Calculated properties

Compound, System, Method, Remark, Result
"Si(001) 2×1 surface, H-terminated away from the reaction site, with one Ge atom immediately beneath the site", "reaction Cl* + H* → HCl(g) (recombinative desorption) at neighbouring atoms of two dimers in one row (Si-Cl and Si-H), periodic surface cell, 2.36 nm²", r2SCAN+rVV10, not checked against measurements, "reaction energy (to the separated products) 3.18 eV; reaction energy (to the adsorbed products, before desorption) 3.14 eV; desorption energy of the gaseous product 0.03 eV"
reaction MoH(Cp)* → Mo(Cp)* + H* on Si-terminated Mo3Si(110), -, optB88-vdW//rev-vdW-DF2, this method puts whole depositions too far uphill, reaction energy (each species adsorbed separately) 0.17 eV